Q: What does PBE+D3 give for α-MoSi$_2$ in I4/mmm?
A: The lattice constant a is 3.179 Å and the lattice constant c is 7.795 Å.
In experiments on MoSi2 (I4/mmm), a = 3.19, c = 7.83 Å (C11b).

Task: estimate the r²SCAN result for Ca$_3$Al$_2$Si$_3$O$_{12}$ in Ia$\bar{3}$d.
Answer: cohesive energy 6.39 eV per atom